Cu₂Ca (P6/mmm) by PBE -> density 4.67 g/cc, signed distance to the hull of all other phases (positive above) 30 meV per atom, cohesive energy E_c 3.10 eV atom⁻¹, Fermi-level density of states 0.40 per eV per atom
TaNb4MoPt2 (P-4m2) by r²SCAN+rVV10 -> E_f -0.42 eV atom⁻¹
ordered Ba₂.₅Sr₀.₅SiO₅ (Fmm2) by r2SCAN -> density 5.62 g/cc, signed distance to the hull of all other phases (positive above) 14 meV per atom, cohesive energy E_c 5.93 eV atom⁻¹
Tc2OBr4Cl2 (C2/m) by r²SCAN+rVV10 -> density 4.62 g/cc, signed distance to the hull of all other phases (positive above) 85 meV per atom, cohesive energy E_c 3.55 eV atom⁻¹
Ru₅W₂B₃ (Cmc2₁) by r2SCAN -> volume per atom 11.7 Å³/atom
Y2ZrO5 (Cmc21) by r2SCAN -> E_f -3.80 eV atom⁻¹
Pd2MnGa (I4/mmm) by r2SCAN -> maximum magnetic moment on an individual atom 4.05 μ_B, magnetic polarization J 0.88 T, absolute value of the spin polarization at E_F 20 %, energy of the lowest non-ferromagnetic order relative to the ferromagnetic state 25 meV per magnetic atom
NaCsTe (P4/nmm) by HSEsol -> E_f -1.15 eV atom⁻¹